{"formula": "La2AgAl3(02-21) slab", "sg": "R-3m", "xc": "the study of adsorption in HSE06 (starting from r²SCAN's structures)", "HSE06 adsorption energy of Cl [eV]": -2.58, "HSE06 adsorption energy of OH [eV]": -1.89, "HSE06 adsorption energy difference E_ads(Cl) − E_ads(OH) [eV]": -0.69}
{"formula": "Ti5CN4(10-110) slab", "sg": "R-3m", "xc": "the study of adsorption in HSE06 (starting from r²SCAN's structures)", "HSE06 adsorption energy of Cl [eV]": -1.567}